Calculated properties

Nb4S3Se5 (space group P3m1) was studied in GFN1-xTB (tight binding), where its volume per atom equals 17 Å3/atom. Within MEAM (force field), D019 trititanium aluminide (+1.2% [0001]/[1-100] shear strain) (remark: without LO-TO splitting) is found to have a highest phonon wavenumber at q = 0 (without LO–TO splitting) of 364 cm-1. Within PET-OMat-S (machine-learned potential), Pb2S3SeZn2 (space group P3m1) is found to have a volume per atom of 28 Å3/atom. GaAlNAs (space group P-6m2) was studied in SevenNet-0 (machine-learned potential) (remark: doubtful: it relaxed to a cell whose proportions differ from the given one's by over 8%), where its volume per atom equals 18 Å3/atom. Within revPBE, AuSn2 (space group Fm-3m) (remark: doubtful) is found to have a ⟨vF⟩ of 9.264 10⁵ m/s. AgCdF6Fe (space group P321) was studied in PBE+U, where its a-axis lattice constant equals 9.543 angstrom and its c-axis lattice parameter equals 5.182 angstrom. Se7TeZn8 (space group R3m) (under uniaxial strain of +0.75% in the [0001] direction) was studied in GGA-PBEsol, where its volume per atom equals 23 Å3/atom. body-centered cubic columbium was studied in PW91, where its mean density of states in a window of roughly ±0.2 eV centred on EF equals 1.556 states/eV per atom and its ⟨vF⟩ equals 5.498 10⁵ m/s. BaO6Pb2Sr (space group P4/mmm) was studied in MACE-MPA-0 (machine-learned potential) (remark: without LO-TO splitting), where its highest phonon wavenumber at q = 0 (without LO–TO splitting) equals 615 cm-1. Ga6AlP2As5 (space group R3m) (+2% uniaxial strain along [0001]) was studied in SCAN, where its directional harmonic mean hole mass ⟨1/mh*⟩⁻¹ equals 0.153 mₑ, its energy relative to the unstrained structure equals 4.386 meV per atom and its stress along the uniaxial loading direction (positive for tension) equals 2.959 GPa. Within GGA-PBE, rhombohedral BiFeO3 (space group R3c) is found to have a formation energy from the elements of -1.2 eV/atom. Within vdW-DF-cx, BiCl2CuTe (space group Cmcm) is found to have a directional harmonic mean hole mass ⟨1/mh*⟩⁻¹ of 0.994 mₑ. Within r²SCAN, N2NbTa (space group C2/m) (-2.4% strain along [100], no Poisson relaxation) is found to have a mean density of states in a window of roughly ±0.2 eV centred on EF of 0.304 states/eV per atom, an energy relative to the unstrained structure of 10.38 meV per atom and a stress along the uniaxial loading direction (positive for tension) of -12.72 GPa. LaScAlN3 (space group I4mm) was studied in GGA-PBEsol (remark: doubtful: the gap is so narrow that the bands may be crossed or inverted), where its calculated bandgap equals 0.1 eV. CsCl-type AlSc (biaxial ε∥ = -2.4%, (001) plane) was studied in GGA-PBE (remark: doubtful: differences from other cells or methods may come from unequal k-meshes, smearings or other settings), where its minimum optical phonon frequency ω_min at the Γ point (imaginary modes negative) equals 279.5 cm-1. Within GGA-PBEsol, BaCaO6Ti2 (space group I-42m) (keeping the SrCaTi2O6 lattice) is found to have a minimum optical phonon frequency ω_min at the Γ point (imaginary modes negative) of -61.34 cm-1.